When SrCaLa2Sb2Te2 (I4/mmm) (face: (0 0 1)) is calculated with r2SCAN, the A({001})/A_total from the Wulff construction is 34 %.
We ran r2SCAN on Sc4Te5 (I4/m) (face: (0 0 1)) and found that its A({001})/A_total from the Wulff construction is 39 %.